## unsupported 6-cation-layer (001) slab cleaved from ferroelectric o-Hf0.5Zr0.5O2 (Pca21), c is the polar axis, cation planes alternate between Hf and Zr, top and bottom surfaces each gain 2 NH3 per cell (26 Å²), face names follow the as-cut polarization
one-shot HSE06 on r2SCAN+rVV10 orbitals and geometries results
remark: not checked against measurements; the lowest empty level may be a vacuum state; the film left that phase as it relaxed, and what it became depends on the search; sensitive to the arrangement of H; the k-mesh can miss a band edge
electron affinity of the negative polar surface: 0.57 eV
calculated VBM–CBM gap (counting any surface states): 4.5 eV